DFT results

We ran optB86b-vdW on orthorhombic SbO<sub>2</sub>At in Cmcm ((001) biaxial strain, ε = +1%) (remark: doubtful) and found that its density of states within about 0.2 eV of the Fermi energy is 0.398 states/eV per atom.
When TiIr2Cu in P4/mmm is calculated with WC, the density of states within about 0.2 eV of the Fermi energy is 0.838 states/eV per atom and the avg. Fermi velocity v<sub>F</sub> is 2.951 10⁵ m/s.
When ReFeB2 in Amm2 (on the lattice of MnFeB2) is calculated with WC, the density of states within about 0.2 eV of the Fermi energy is 0.722 states/eV per atom, the avg. Fermi velocity v<sub>F</sub> is 2.938 10⁵ m/s, the spin polarization ratio near the Fermi energy is -35.80 % and the maximum local spin moment is 1.127 Bohr magnetons.
We ran HSE on cubic ZrIrCoAl in F-43m ((001) biaxial strain, ε = -1.2%) and found that its density of states within about 0.2 eV of the Fermi energy is 0.203 states/eV per atom, its spin polarization ratio near the Fermi energy is 100 %, its maximum local spin moment is 1.601 Bohr magnetons, its strain energy E<sub>s</sub> is 3.299 meV atom⁻¹ and its average in-plane stress (σ<sub>xx</sub> + σ<sub>yy</sub>)/2 (tensile > 0) is -2.933 GPa.
When cubic NbPt<sub>3</sub> in Pm-3m is calculated with r²SCAN, the density of states within about 0.2 eV of the Fermi energy is 1.284 states/eV per atom and the avg. Fermi velocity v<sub>F</sub> is 2.540 10⁵ m/s.
When BaSr2Mg in P4mm (on the lattice of BaSr2Zn) is calculated with MS2, the density of states within about 0.2 eV of the Fermi energy is 1.146 states/eV per atom and the avg. Fermi velocity v<sub>F</sub> is 2.396 10⁵ m/s.
When hexagonal Au<sub>5</sub>Cu in P-62m (fixed Au<sub>5</sub>Ag cell) is calculated with r²SCAN, the density of states within about 0.2 eV of the Fermi energy is 0.287 states/eV per atom, the unscreened plasma energy averaged over polarisation directions is 8.014 eV, the ab-plane unscreened plasma frequency is 8.071 eV, the bare c-axis plasma frequency ω<sub>p</sub>,c is 7.898 eV, the direction-averaged ρλ is 9.611 10⁻¹⁶ Ω m² and the in-plane ρλ product is 9.400 10⁻¹⁶ Ω m².
When hexagonal Mo<sub>2</sub>Al in P6<sub>3</sub>/mmc is calculated with GGA-PBEsol, the density of states within about 0.2 eV of the Fermi energy is 0.821 states/eV per atom, the unscreened plasma energy averaged over polarisation directions is 4.951 eV, the ab-plane unscreened plasma frequency is 4.941 eV, the bare c-axis plasma frequency ω<sub>p</sub>,c is 4.972 eV, the direction-averaged ρλ is 8.855 10⁻¹⁶ Ω m² and the in-plane ρλ product is 8.464 10⁻¹⁶ Ω m².
We ran GGA-PBEsol on orthorhombic Sc<sub>3</sub>Bi<sub>2</sub>Se in Immm and found that its density of states within about 0.2 eV of the Fermi energy is 0.421 states/eV per atom, its VRH shear modulus G is 38.29 GPa, its isotropic Young's modulus in the Voigt–Reuss–Hill (VRH) scheme is 97.39 GPa, its Poisson's ratio ν<sub>H</sub> in the Hill approximation is 0.272, its aggregate compressional wave velocity V<sub>P</sub> is 4.093 km s⁻¹ and its transverse sound velocity v<sub>t</sub> of the polycrystalline aggregate is 2.291 km s⁻¹.
When monoclinic Mo<sub>3</sub>Cu in P2/m is calculated with r²SCAN, the density of states within about 0.2 eV of the Fermi energy is 0.714 states/eV per atom and the avg. Fermi velocity v<sub>F</sub> is 4.131 10⁵ m/s.
When Ni3In2Ge in P6/mmm (-2.4% biaxial strain in the (11-20) plane) is calculated with r²SCAN, the density of states within about 0.2 eV of the Fermi energy is 0.523 states/eV per atom, the strain energy E<sub>s</sub> is 11.53 meV atom⁻¹ and the average in-plane stress (σ<sub>xx</sub> + σ<sub>yy</sub>)/2 (tensile > 0) is -4.636 GPa.
We ran PBEsol+D3(BJ) on cubic NaLiAgBi in F-43m and found that its density of states within about 0.2 eV of the Fermi energy is 0.035 states/eV per atom.
When orthorhombic TiMo<sub>5</sub> in Cmmm is calculated with GGA-PBEsol, the density of states within about 0.2 eV of the Fermi energy is 0.468 states/eV per atom.
We ran WC on hexagonal V<sub>4</sub>AgAlC<sub>2</sub> in P-6m2 and found that its density of states within about 0.2 eV of the Fermi energy is 0.549 states/eV per atom.
When B2 FeSi is calculated with LAK, the density of states within about 0.2 eV of the Fermi energy is 0.129 states/eV per atom.
We ran r²SCAN on Au3Ag2 in C2/m (+1.2% biaxial strain in the (001) plane) and found that its density of states within about 0.2 eV of the Fermi energy is 0.251 states/eV per atom, its strain energy E<sub>s</sub> is 1.594 meV atom⁻¹ and its average in-plane stress (σ<sub>xx</sub> + σ<sub>yy</sub>)/2 (tensile > 0) is 1.201 GPa.
We ran r²SCAN on monoclinic Ag<sub>2</sub>Cu<sub>3</sub> in C2/m (fixed Pd<sub>2</sub>Cu<sub>3</sub> cell) and found that its density of states within about 0.2 eV of the Fermi energy is 0.265 states/eV per atom, its unscreened plasma energy averaged over polarisation directions is 9.189 eV and its direction-averaged ρλ is 7.448 10⁻¹⁶ Ω m².
We ran r²SCAN on Pt3Hg2 in P-3m1 and found that its density of states within about 0.2 eV of the Fermi energy is 0.618 states/eV per atom.
We ran OFR2 on hexagonal Hf<sub>2</sub>CrN in P6<sub>3</sub>/mmc (remark: not the ground state) and found that its density of states within about 0.2 eV of the Fermi energy is 0.575 states/eV per atom, its spin polarization ratio near the Fermi energy is 13.88 % and its maximum local spin moment is 2.575 Bohr magnetons.
When trigonal VSeTe in P3m1 is calculated with PBEsol+SOC, the density of states within about 0.2 eV of the Fermi energy is 0.766 states/eV per atom, the maximum local spin moment is 1.061 Bohr magnetons and the max. abs. orbital moment on a single atom is 0.006 Bohr magnetons.
We ran PBEsol+SOC on cubic MgTiAuZn in F-43m and found that its density of states within about 0.2 eV of the Fermi energy is 0.521 states/eV per atom, its avg. Fermi velocity v<sub>F</sub> is 3.868 10⁵ m/s, its VRH shear modulus G is 46.78 GPa, its isotropic Young's modulus in the Voigt–Reuss–Hill (VRH) scheme is 123.5 GPa, its elastic constant C<sub>11</sub> is 140.1 GPa and its elastic constant C<sub>12</sub> is 101.0 GPa.
When cubic HfGe in Fm-3m is calculated with r2SCAN+SOC, the density of states within about 0.2 eV of the Fermi energy is 0.212 states/eV per atom, the avg. Fermi velocity v<sub>F</sub> is 4.774 10⁵ m/s, the unscreened plasma energy averaged over polarisation directions is 2.546 eV and the direction-averaged ρλ is 40.96 10⁻¹⁶ Ω m².
When Ba2AuCu in R3m (-1.2% uniaxial strain along [1-100]) is calculated with HSEsol, the density of states within about 0.2 eV of the Fermi energy is 0.513 states/eV per atom, the avg. Fermi velocity v<sub>F</sub> is 3.698 10⁵ m/s, the strain energy E<sub>s</sub> is 0.680 meV atom⁻¹ and the applied uniaxial stress (σ > 0 for tension) is -0.445 GPa.
We ran HSE on cubic Ir<sub>2</sub>CuGa in Fm-3m (fixed Ir<sub>2</sub>CuAl cell) and found that its density of states within about 0.2 eV of the Fermi energy is 0.479 states/eV per atom and its avg. Fermi velocity v<sub>F</sub> is 7.384 10⁵ m/s.
When cubic ScRuCoIn in F-43m is calculated with WC, the density of states within about 0.2 eV of the Fermi energy is 1.183 states/eV per atom and the avg. Fermi velocity v<sub>F</sub> is 2.417 10⁵ m/s.
We ran r²SCAN on rhombohedral BaSrPtGe in R3m and found that its density of states within about 0.2 eV of the Fermi energy is 0.625 states/eV per atom, its avg. Fermi velocity v<sub>F</sub> is 3.173 10⁵ m/s, its unscreened plasma energy averaged over polarisation directions is 2.464 eV, its ab-plane unscreened plasma frequency is 2.989 eV, its direction-averaged ρλ is 42.16 10⁻¹⁶ Ω m² and its in-plane ρλ product is 29.59 10⁻¹⁶ Ω m².
When hexagonal TiTaInC in P6<sub>3</sub>mc is calculated with WC, the density of states within about 0.2 eV of the Fermi energy is 0.335 states/eV per atom.
We ran MN12-SX on cubic ZrNi<sub>4</sub>Ag in F-43m ((001) biaxial strain, ε = -1.2%) and found that its density of states within about 0.2 eV of the Fermi energy is 0.315 states/eV per atom.
When cubic TiTaNbAl in F-43m is calculated with SOGGA, the density of states within about 0.2 eV of the Fermi energy is 0.863 states/eV per atom, the avg. Fermi velocity v<sub>F</sub> is 3.038 10⁵ m/s, the VRH shear modulus G is 51.65 GPa, the isotropic Young's modulus in the Voigt–Reuss–Hill (VRH) scheme is 140.3 GPa, the elastic constant C<sub>11</sub> is 206.3 GPa and the elastic constant C<sub>12</sub> is 143.7 GPa.
We ran GGA-PBEsol on orthorhombic TaHfSi in Fmmm (fixed TaNbSi cell) and found that its density of states within about 0.2 eV of the Fermi energy is 0.493 states/eV per atom, its unscreened plasma energy averaged over polarisation directions is 4.227 eV and its direction-averaged ρλ is 13.56 10⁻¹⁶ Ω m².
When tetragonal HgSnSe<sub>2</sub> in P4/mmm is calculated with GGA-PBEsol, the density of states within about 0.2 eV of the Fermi energy is 0.258 states/eV per atom, the avg. Fermi velocity v<sub>F</sub> is 7.983 10⁵ m/s, the VRH shear modulus G is 23.06 GPa, the isotropic Young's modulus in the Voigt–Reuss–Hill (VRH) scheme is 61.61 GPa, the elastic constant C<sub>11</sub> is 91.21 GPa and the elastic constant C<sub>12</sub> is 61.60 GPa.
We ran GGA-PBEsol on MoNi2Al in P4/mmm (on the lattice of MoRu2Al) and found that its density of states within about 0.2 eV of the Fermi energy is 1.079 states/eV per atom and its avg. Fermi velocity v<sub>F</sub> is 3.166 10⁵ m/s.